Computed values

At the r2SCAN+SOC level, the HfV2P(100) surface [Cmcm, #63] (d_slab = 5.0 Å) shows a vacuum work function of 3.58 eV.

At the MS-B86bl level, the Zr6Al2P(10-10) surface [P-62m, #189] (d_slab = 13.0 Å) shows a vacuum work function of 3.61 eV.

According to r2SCAN+rVV10, the (11-20) surface of Sc4PtNi2Au [R-3m] (4.6 Å film) has a vacuum work function of 3.43 eV.

According to r2SCAN, the (0001) surface of Mg2PtSn [P63/mmc] (12.6 Å film) (remark: doubtful) has a vacuum work function of 2.61 eV.